Simulation summary

formula	case	functional	remark	segregation energy from a substitutional site in bulk IrAl (negative if bound) (most stable site) [eV]
W substituting for Ir at the Σ5 (310)[001] symmetric tilt grain boundary in IrAl with the CsCl structure	one solute atom per 0.85 nm²	DFT-r2SCAN	not checked against measurements	-0.54